| Compound | System | Method | Remark | r(O-Zn) [angstrom] | O(surface)-Si(adsorbate) bond distance [angstrom] | Length of the shortest hydrogen bond accepted from O (H to acceptor) [angstrom] |
|---|---|---|---|---|---|---|
| hydroxylated wurtzite ZnO(10-10) (OH_t 3.0 nm⁻², OH_br 3.0 nm⁻², H2O 3.0 nm⁻²) | surface O atom (bonded to Zn, and to Si of the adsorbate; accepting 2 H bonds from O; 0.1 Å above the adsorbate-free surface's top heavy atom) beside the adsorbed product of the step O-H* + SiMe3(NMe2) → O-SiMe3* + HNMe2, coverage 0.75 per nm² | r2SCAN+rVV10 | the product may have lower forms | 1.92 | 1.65 | 1.70 |